Simulation summary

pristine ruthenium (0001) substrate, Cl atom (in Cl2Ti; bonded to Ti, and to Ru of the surface; one of 2 alike) of the adsorbed product of the step TiCl3* → TiCl2* + Cl* (earlier: TiCl4 dissociates at its bond to Cl), coverage 0.99 per nm² by r²SCAN ΔSCF on r²SCAN+rVV10 geometries (remark: its lab check passed, but had no case like this; the product may have lower forms) => Cl 2p3/2 binding energy (referenced to the Fermi level, calibrated to one measured line) 198.66 eV
amorphous HfO2 with 6.7 OH per nm², Cl atom (bonded to Mo, and to Hf of the surface; accepting an H bond from O) of intact adsorbed MoOCl4, coverage 0.84 per nm² by r²SCAN ΔSCF on r²SCAN+rVV10 geometries (remark: its lab check passed, but had no case like this; one small patch, and a learned potential made the glass; at best metastable, as a reacted form is lower; a bond of the surface opens) => Cl 2p3/2 XPS peak position on a binding-energy scale zeroed at the adsorbate-free surface's vacuum level and calibrated with one measured line 203.25 eV
α-cristobalite SiO2(101) with 4.9 single silanols per nm², Cl atom (bonded to Ga; accepting an H bond from O; one of 3 alike) of intact adsorbed GaCl3, coverage 0.61 per nm² by HSE06 ΔSCF on r²SCAN+rVV10 geometries (remark: its lab check passed, but had no case like this) => Cl 2p3/2 XPS peak position on a binding-energy scale zeroed at the adsorbate-free surface's vacuum level and calibrated with one measured line 205.05 eV
bare Mo(110), Cl atom (bonded to 3 Mo of the surface) of the adsorbed product of the step MoCl5 → MoCl4* + Cl*, coverage 0.89 per nm² by RPBE ΔSCF on r²SCAN+rVV10 geometries (remark: its lab check passed, but had no case like this; the product may have lower forms) => Cl 2p3/2 binding energy (referenced to the Fermi level, calibrated to one measured line) 199.36 eV
pristine copper (111) substrate, Cl atom (in CCl2; bonded to C, and to Cu of the surface; one of 2 alike) of reacted CCl4 (split into CCl2 (on Cu) and 2 × Cl (on Cu)), coverage 1.14 per nm² by r²SCAN ΔSCF on r²SCAN+rVV10 geometries (remark: its lab check passed, but had no case like this; other products may be lower) => Cl 2p3/2 binding energy (referenced to the Fermi level, calibrated to one measured line) 199.66 eV
pristine rhodium (111) substrate, Cl atom (in Cl4Mo; bonded to Mo, and to 2 Rh of the surface; one of 2 alike) of the adsorbed product of the step MoCl5 → MoCl4* + Cl*, coverage 1.01 per nm² by RPBE ΔSCF on r²SCAN+rVV10 geometries (remark: its lab check passed, but had no case like this; the product may have lower forms) => Cl 2p3/2 binding energy (referenced to the Fermi level, calibrated to one measured line) 198.64 eV
TiSi2(001) (Strukturbericht C54, clean surface), Cl atom (bonded to Si, and to Ti of the surface; one of 2 alike) of intact adsorbed SiHCl3, coverage 0.64 per nm² by PBEsol ΔSCF on r²SCAN+rVV10 geometries (remark: its lab check passed, but had no case like this; the thin slab distorts; the surface is metastable, as it has a lower form; at best metastable, as a reacted form is lower) => Cl 2p3/2 binding energy (referenced to the Fermi level, calibrated to one measured line) 200.94 eV
bare Si(100) slab with p(2×2) dimer buckling, Cl atom (bonded to Si of the surface; one of 2 alike) of reacted SOCl2 (split into OS (on Si) and 2 × Cl (on Si)), coverage 0.85 per nm² by HSE06 ΔSCF on r²SCAN+rVV10 geometries (remark: its lab check passed, but had no case like this; other products may be lower) => Cl 2p3/2 XPS peak position on a binding-energy scale zeroed at the adsorbate-free surface's vacuum level and calibrated with one measured line 203.87 eV
bare CoSi2(111) slab whose topmost trilayer is Si–Co–Si, Cl atom (in ClHSi; bonded to Si) of reacted SiH2Cl2 (split into ClH2Si (on Co and Si) and Cl (on Co and Si)), coverage 0.91 per nm² by RPBE ΔSCF on r²SCAN+rVV10 geometries (remark: its lab check passed, but had no case like this; other products may be lower) => Cl 2p3/2 binding energy (referenced to the Fermi level, calibrated to one measured line) 199.15 eV
hydroxylated α-Al2O3(0001), with 15.3 bridging OH per nm², Cl atom (in Cl3Si; bonded to Si; accepting an H bond from O; one of 3 alike) of the adsorbed product of the step O-H* + SiCl4 → O-SiCl3* + HCl, coverage 0.73 per nm² by PBEsol ΔSCF on r²SCAN+rVV10 geometries (remark: its lab check passed, but had no case like this; the product may have lower forms) => Cl 2p3/2 XPS peak position on a binding-energy scale zeroed at the adsorbate-free surface's vacuum level and calibrated with one measured line 204.60 eV
bare W(110), Cl atom (in Cl3MoO; bonded to Mo, and to 3 W of the surface) of the adsorbed product of the step MoOCl4 → MoOCl3* + Cl*, coverage 0.88 per nm² by r²SCAN ΔSCF on r²SCAN+rVV10 geometries (remark: its lab check passed, but had no case like this; not fully relaxed in its magnetic state; the product may have lower forms) => Cl 2p3/2 binding energy (referenced to the Fermi level, calibrated to one measured line) 199.62 eV
0.25 ML O(fcc)/Ir(111)-(2×2), Cl atom (in AlCl2; bonded to Al) of reacted AlMeCl2 (split into AlCl2 (on Ir and O) and CH3 (on O)), coverage 0.98 per nm² by PBEsol ΔSCF on r²SCAN+rVV10 geometries (remark: its lab check passed, but had no case like this; other products may be lower) => Cl 2p3/2 binding energy (referenced to the Fermi level, calibrated to one measured line) 198.30 eV
clean (110) surface of RuAl, Cl atom (bonded to Sn, and to Ru of the surface; Cl-Sn 2.78 Å, Cl-surface Ru 2.40 Å) of intact adsorbed SnCl4, coverage 1.00 per nm² by PBEsol ΔSCF on r²SCAN+rVV10 geometries (remark: its lab check passed, but had no case like this; partly dissociated, with a bond stretched by over 18%; at best metastable, as a reacted form is lower) => Cl 2p3/2 binding energy (referenced to the Fermi level, calibrated to one measured line) 197.73 eV
amorphous InGaZnO4 with 6.9 OH per nm², Cl atom (in AlClHO; bonded to Al) of the adsorbed product of the step O-AlCl2* + H2O → O-AlCl(OH)* + HCl (earlier: AlCl3 monomer binds at O-H and loses Cl as HCl), coverage 0.86 per nm² by HSE06 ΔSCF on r²SCAN+rVV10 geometries (remark: its lab check passed, but had no case like this; one small patch, and a learned potential made the glass; the surface is metastable, as it has a lower form; the product may have lower forms) => Cl 2p3/2 XPS peak position on a binding-energy scale zeroed at the adsorbate-free surface's vacuum level and calibrated with one measured line 203.57 eV
clean (110) surface of NiAl, Cl atom (in Cl3Si; bonded to Si, and to Al of the surface) of reacted SiCl4 (split into Cl3Si (on Al and Ni) and Cl (on Al and Ni)), coverage 1.08 per nm² by RPBE ΔSCF on r²SCAN+rVV10 geometries (remark: its lab check passed, but had no case like this; other products may be lower) => Cl 2p3/2 binding energy (referenced to the Fermi level, calibrated to one measured line) 199.19 eV
bare NiSi(010), in the setting Pnma, whose b is the shortest axis, Cl atom (bonded to Zr) of intact adsorbed ZrCl4, coverage 0.89 per nm² by RPBE ΔSCF on r²SCAN+rVV10 geometries (remark: its lab check passed, but had no case like this; the thin slab distorts; the surface is metastable, as it has a lower form; a bond of the surface opens) => Cl 2p3/2 binding energy (referenced to the Fermi level, calibrated to one measured line) 198.20 eV
pristine (0001) facet of β-phase Si3N4, Cl atom (bonded to Al, and to Si of the surface; one of 2 alike) of intact adsorbed AlCl3, coverage 0.67 per nm² by r²SCAN ΔSCF on r²SCAN+rVV10 geometries (remark: its lab check passed, but had no case like this; the surface is metastable, as it has a lower form; at best metastable, as a reacted form is lower) => Cl 2p3/2 XPS peak position on a binding-energy scale zeroed at the adsorbate-free surface's vacuum level and calibrated with one measured line 206.40 eV
clean (110) surface of InP, Cl atom (bonded to In of the surface) of the adsorbed product of the step MoO2Cl2 → MoO2Cl* + Cl*, coverage 0.68 per nm² by PBEsol ΔSCF on r²SCAN+rVV10 geometries (remark: its lab check passed, but had no case like this; the product may have lower forms) => Cl 2p3/2 XPS peak position on a binding-energy scale zeroed at the adsorbate-free surface's vacuum level and calibrated with one measured line 202.66 eV
clean (100) surface of TiN, Cl atom (bonded to Mo, and to Ti of the surface; one of 4 alike) of intact adsorbed MoCl5, coverage 0.86 per nm² by RPBE ΔSCF on r²SCAN+rVV10 geometries (remark: its lab check passed, but had no case like this; may be in another magnetic state) => Cl 2p3/2 binding energy (referenced to the Fermi level, calibrated to one measured line) 198.66 eV
AlN(0001) slab with a mixed top termination of 75% Al–NH2 and 25% Al–NH3, Cl atom (no bond to the surface; accepting 3 H bonds from N) of reacted HCl (split into Cl (with no bond to the surface) and H (on N)), coverage 1.00 per nm² by HSE06 ΔSCF on r²SCAN+rVV10 geometries (remark: its lab check passed, but had no case like this; the slab has an unscreened polarization field; the slab's own field lowers the top's lines by roughly 0.55 eV against the substrate's; other products may be lower) => Cl 2p3/2 XPS peak position on a binding-energy scale zeroed at the adsorbate-free surface's vacuum level and calibrated with one measured line 200.71 eV
fluorinated wurtzite ZnO(10-10), with 11.9 F per nm², Cl atom (bonded to 2 Zn of the surface) of reacted HfCl4 (split into Cl3Hf (on F, O and Zn) and Cl (on Zn)), coverage 0.75 per nm² by HSE06 ΔSCF on r²SCAN+rVV10 geometries (remark: its lab check passed, but had no case like this; the surface is metastable, as it has a lower form; other products may be lower) => Cl 2p3/2 XPS peak position on a binding-energy scale zeroed at the adsorbate-free surface's vacuum level and calibrated with one measured line 205.63 eV